Calculated properties

hybrid DFT (HSE06) gives a B_i center in baddeleyite-type HfO2 (spin-1/2 center with charge 0 and roughly C1 symmetry) (remark: this charge is never the stable one) a spin population summed over all B atoms of 0.41 electrons, a spin population summed over all Hf atoms of 0.28 electrons and a spin population summed over all O atoms of 0.30 electrons.
RPBE gives Ti2PbC MAX phase (remark: not checked against measurements) a total Fermi surface area, summed over both spins of 23.5 Å⁻², a ⟨vF⟩ of 4.80 ×10⁵ m/s and an electronic density of states at the Fermi energy, N(EF) of 0.598 states/(eV atom).
PBEsol on rescaled r2SCAN geometries (VASP) predicts that interstitial Cr at the intrinsic stacking fault on (111) in cubic Ge in Fd-3m (net charge +1 e) (remark: not checked against measurements) has a ΔE_seg, most favourable site in the fault, negative values favouring segregation of -0.018 eV.
r2SCAN+rVV10//rev-vdW-DF2 predicts that the reaction C2H2* → CHC* + H* on Al/Co-terminated CoAl(110) (remark: not checked against measurements; the slab's lower magnetic state isn't used) has an energy of reaction with all species adsorbed separately of 0.30 eV.
scalar-relativistic r2SCAN gives the Sr + Te system (two neutral atoms in free space) (head-on approach along the lowest potential curve found, at the stated c.m. energy) (remark: not checked against measurements) a minimum interatomic separation R_min in a collision at 1000 eV of 0.699 Å and a minimum interatomic separation R_min in a collision at 3000 eV of 0.4915 Å.
B2GP-PLYP-D3(BJ)//ωB97X-D3(BJ) gives the gas-phase dissociative electron attachment e⁻ + Ti(GeH3)Cl3 → Ti(GeH3)Cl2⁻ + Cl (remark: not checked against measurements) a thermodynamic threshold (T = 0 K) of 2.20 eV.
PBEsol on r2SCAN+rVV10 geometries gives perovskite CaZrO3 ((111) film at 0% biaxial strain, space group P21/c, pseudocubic axes a ≤ b ≤ c) (remark: this method missed its lab check) an optical relative permittivity parallel to a of 4.62, a clamped-ion permittivity along the b axis of 4.71 and an optical dielectric constant along the c axis of 4.71.
HSE06 ΔSCF on r2SCAN geometries predicts that a Ga atom (neighbours O at 1.84, 1.85 and 1.87 Å; H at 1.55 Å; nearest metal Zn at 2.94 Å; 1.55 Å from the defect) at interstitial H (charge -1; as H on metal; nearest metals Ga at 1.5 Å, Zn at 1.7 Å, Ga at 2.9 Å, Ga at 3.3 Å and Ga at 3.4 Å) in amorphous mixed oxide of indium, gallium and zinc in the atomic proportions 1:4:1 (remark: not checked against measurements; a learned potential made the glass; usually not the lowest form at this charge; without the cell's charged background, about 0.2 eV higher per unit of positive charge) has a core-electron binding energy shift ΔCEBE of Ga 2p from the Ga mean in the defect-free film of -0.22 eV.
rev-vdW-DF2 gives the decomposition of adsorbed Ti(N(CH3)2)(NH) to adsorbed Ti(NH) and N(CH3)2 species on the N/Ti-terminated (100) surface of TiN (remark: this method missed its lab check; an earlier saddle may be higher) an activation energy from the adsorbed reactant of 1.68 eV.
detailed balance with unit sticking on rev-vdW-DF2 predicts that MoOCl adsorbed on Si-terminated hexagonal MoSi2(10-11) (remark: this method missed its lab check on binding energies) has a log10 of the desorption rate constant in s⁻¹ at 200 °C of -38.0, a log10 of the desorption rate constant in s⁻¹ at 300 °C of -28.0 and a log10 of the desorption rate constant in s⁻¹ at 400 °C of -21.1.
r2SCAN with semicore states gives an In atom (bonded to 5 O at 2.06 to 2.23 Å) in amorphous mixed oxide of indium, gallium and zinc in the atomic proportions 2:1:2 (defect-free, melt-quenched sample 4) (remark: such values missed their lab check, which had only other elements; a learned potential made the glass) a nuclear quadrupole interaction constant C_Q(¹¹⁵In) of 94 MHz.
DFT (PBEsol) gives a SrTiO3/LaScO3 superlattice (perovskite structure, (111) orientation) (3/1 periodicity in cation planes, stress-free cell, space group P1, pseudocubic frame with a ≤ b ≤ c) (remark: the same calculation in r2SCAN+rVV10 missed its lab check; the cell is polar, so this may be a frozen ferroelectric's response; omits the quantum motion that keeps real SrTiO3 non-polar) a soft-mode frequency along the a axis of 144 1/cm, a b-axis soft-mode frequency of 141 1/cm, a soft TO mode frequency for E ∥ c of 170 1/cm, a soft-mode fraction of the ionic dielectric tensor component ε_ion,aa of 0.24, a soft-mode fraction of the ionic dielectric constant along b of 0.11 and a soft-mode dielectric strength normalised to the sum over all polar phonons (E ∥ c) of 0.16.
DFT (r2SCAN) predicts that an O atom (neighbours Ga at 1.83 Å (which has 4 O), Ga at 1.92 Å (3 O), Ga at 1.92 Å (5 O); 3.17 Å from the defect) at an O vacancy (charge +1; the missing O was bonded to 2 Ga; nearest metals Ga at 1.9 Å, Ga at 2.9 Å, Ga at 3.1 Å, Ga at 3.4 Å and Ga at 3.5 Å) in glassy Ga2O3 (remark: not checked against measurements; a learned potential made the glass; this form is never the stable one in HSE06) has an isotropic component of the ¹⁷O hyperfine tensor of -84.0 MHz, a principal ¹⁷O hyperfine coupling constant of smallest magnitude of -72.0 MHz, an intermediate-magnitude ¹⁷O A-tensor principal component of -73.0 MHz and a ¹⁷O hyperfine principal value (largest in magnitude) of -108 MHz.
PW6B95-D3(BJ)//ωB97X-D3(BJ) gives the gas-phase ligand exchange Ru(C2H5)Cp(CO)2 + AlCl3 → Ru(C2H5)Cl(CO)2 + AlCpCl2 (remark: not checked against measurements) a ΔHr(T = 298 K) of 137.5 kJ mol⁻¹.
HSE06 on r2SCAN geometries predicts that an interstitial Co atom in fluorinated silicate glass (SiOF) containing 7% F (charge state 0, averaged over the lowest-energy site in each cell) (remark: not checked against measurements; the glass is a bond-switching model) has a solution energy (atomic Co reference) of -0.27 eV.
r2SCAN with half a core hole gives an O atom (neighbours Ga at 1.86 Å (which has 4 O), In at 2.05 Å (5 O), In at 2.28 Å (6 O), In at 2.57 Å (6 O); 2.08 Å from the defect) at an O vacancy (charge +2; the missing O was bonded to 2 In and 1 Ga; nearest metals In at 2.0 Å, In at 2.2 Å, Ga at 2.3 Å, In at 3.6 Å and Zn at 3.8 Å) in amorphous mixed oxide of indium, gallium and zinc in the atomic proportions 10:1:1 (smeared by 1 eV, energy axis anchored to the peak position measured for ZnO) (remark: such values missed their lab check; a learned potential made the glass; includes a lasting rearrangement of the glass) an O K-edge absorption onset at a cross section of 0.25 Mb of 531.12 eV, a centre of gravity of the oxygen K-edge X-ray absorption spectrum over 528–548 eV of 538.69 eV, an O K-edge XAS peak position (1st of 3 peaks) of 535.0 eV, a photon energy of O K-edge absorption peak 2 of 3 of 538.7 eV and a position of the 3rd of 3 oxygen K-edge X-ray absorption peaks of 545.0 eV.
harmonic transition-state theory on optB88-vdW//rev-vdW-DF2 predicts that RuF5* + Zn* -> RuF4* + ZnF* on Ru (0001) (remark: the same calculation in rev-vdW-DF2 missed its lab check on barriers; the saddle is only one stage's, and another may be higher; DFT didn't follow the whole path) has a log₁₀(k1/s⁻¹), forward step, per site with θ = 1 for each adsorbed reactant, T = 200 °C of 12.2, a log₁₀(k1/s⁻¹), forward step, per site with θ = 1 for each adsorbed reactant, T = 300 °C of 12.4, a log₁₀(k1/s⁻¹), forward step, per site with θ = 1 for each adsorbed reactant, T = 400 °C of 12.4 and a log10(k_rev/s⁻¹) at 300 °C, per site at unit coverages of 5.9.
DFT (r2SCAN) predicts that Ga at the Σ7 (321)[-111] symmetric tilt grain boundary in fcc Al (one solute atom per 1.19 nm²) (remark: not checked against measurements) has a segregation energy to the free surface, referenced to a substitutional solute in bulk Al, most favourable site on either fracture surface (negative favours segregation) of -0.55 eV.
r2SCAN ΔSCF gives an O atom (neighbours Ga at 1.86 Å (which has 4 O), Zn at 1.93 Å (4 O), In at 2.05 Å (5 O)) in amorphous InGaZnO4 of low density (5.53 g/cm³) (defect-free, quenched sample 3) (remark: not checked against measurements; a learned potential made the glass) a core-electron binding energy shift ΔCEBE of O 1s from the O mean in the defect-free film of -0.13 eV.
optB88-vdW//rev-vdW-DF2 gives CH3CCHC(CH3)O_ads → CH3CCHCCH3_ads + O_ads on aluminum-terminated RuAl(100) (remark: not checked against measurements) an energy of reaction with all species adsorbed separately of -0.52 eV.
ωB97M-V//ωB97X-D3(BJ) gives the gas-phase dissociation Zr(CH2tBu)Cl3⁺ (rearranged) → ZrCl3 + CH2tBu⁺ (rearranged) (remark: not checked against measurements) a dissociation energy D_0 of 0.57 eV.
transition-state theory on optB88-vdW//r2SCAN+rVV10 predicts that tricarbonyl(trimethylenemethane)ruthenium adsorbed on a full inhibitor layer of pyridine (bound by pyridine → C5H4N* + ½ H2; 4.7 per nm²) on clean (111) surface of copper (at a gas pressure of 10 Pa, in a 1.48 nm² simulation cell) (remark: not checked against measurements; with estimated vibrations) has a common logarithm of the fraction of sites occupied by the intact molecule at equilibrium at 250 °C, disregarding reactions of -8.6.
r2SCAN+rVV10 predicts that the reaction Al-O + CH3OH → Al-OCH3 + H-O of one molecule with one Al-O bond in Al2O3 with an amorphous structure (in the transition state of attack at Al bonded to 4 O, leaving O bonded to 3 Al at 127° and 134° to the reacting bond, a single 1.73 Å bond selected for low TS energy) (remark: a learned potential made the glass; other bonds change too; the attacked bond doesn't fully break) has an imaginary frequency (rest of the glass fixed) of 659 1/cm, a distance between the attacked Al and the leaving O of 1.77 Å, an interatomic distance from the attacked Al center to the O of the reacting molecule of 2.02 Å, a distance between the attacking molecule's oxygen and the transferring hydrogen of 1.19 Å and an interatomic distance between the departing O and the migrating H of 1.25 Å.
rev-vdW-DF2 gives C6H6 adsorbed on Si-terminated tetragonal WSi2(112) (1.66 nm² of surface per periodic cell) (remark: not checked against measurements; at best metastable in rev-vdW-DF2; a forced packing, past saturation) an average E_ads at 4.8 adsorbates/nm², negative for exothermic adsorption of 0.92 eV.
detailed balance with unit sticking on r2SCAN+rVV10//rev-vdW-DF2 gives H2O surface species on a TaSi2(10-12) slab with silicon termination (remark: the same calculation in rev-vdW-DF2 missed its lab check on binding energies) a log10 of the desorption rate constant in s⁻¹ at 200 °C of 10.2, a log10 of the desorption rate constant in s⁻¹ at 300 °C of 11.0 and a log10 of the desorption rate constant in s⁻¹ at 400 °C of 11.5.
rev-vdW-DF2//PBE0-D3(BJ) gives the gas-phase reaction cyclo[CH2CH2CH2CHCH] → CpH + H2 (remark: the same calculation in ωB97M-V missed its lab check on main-group barriers) an enthalpy barrier at 298 K for one step of 204.0 kJ mol⁻¹.
r2SCAN+rVV10 predicts that nonpolar orthorhombic Pbcn HfO2 co-doped with 6.25 cat.% La and 6.25 cat.% Sc and charge-compensated by vacancies on 3.12% of the oxygen sites (no applied stress, one SQS realization with cell contents Hf28La2Sc2O62) has a mean net Bader charge of La of 2.13 e, a mean net Bader charge of Hf of 2.72 e, a mean net Bader charge of Sc of 2.12 e and a mean net Bader charge of O of -1.37 e.
CCSD(T)//PBE0-D3(BJ) gives the gas-phase reaction SiPh(OMe)3 → Si(OMe)3 + Ph (remark: not checked against measurements) a bond-breaking enthalpy at 298 K of 450.1 kJ mol⁻¹.
r2SCAN-D4//ωB97X-D3(BJ) predicts that the gas-phase ion-pair formation e⁻ + SnEt3Cl → SnEt3⁺ + Cl⁻ + e⁻ (remark: not checked against measurements) has a thermodynamic threshold (T = 0 K) of 6.84 eV.
transition-state theory on r2SCAN+rVV10 gives MoCl5 adsorbed on a full inhibitor layer of aniline (bound by aniline → C6H6N* + ½ H2; 2.0 per nm²), less one molecule per cell, on clean (0001) surface of cobalt (at a gas pressure of 10 Pa, in a 1.47 nm² simulation cell) (remark: not checked against measurements; with estimated vibrations) a common logarithm of the fraction of sites occupied by the intact molecule at equilibrium at 400 °C, disregarding reactions of 0.0.
scalar-relativistic ωB97M-V predicts that an isolated pair of neutral Ar and Sc atoms (lowest electronic state found, relative to the separate atoms) (remark: not checked against measurements) has an interatomic potential at 0.2 Å of 7390.4 eV, an interatomic potential at 0.25 Å of 4765.4 eV, an interatomic potential at 0.3 Å of 3165.0 eV, an interatomic potential at 0.35 Å of 2167.5 eV, an interatomic potential at 0.4 Å of 1542.2 eV and an interatomic potential at 0.45 Å of 1132.8 eV.
TASK gives near-interfacial nitrogen vacancy in the SiO2/GaN(1-100) system (distance from interface 2 into GaN = 3.4 Å, 4 bonds to Ga) (remark: one site in one model; the same calculation in HSE06 missed its lab check) an ε(+3/+1) − E_VBM, GaN of 0.09 eV, an ε(+1/0) − E_VBM, GaN of 2.51 eV and an ε(0/-1) − E_VBM, GaN of 2.63 eV.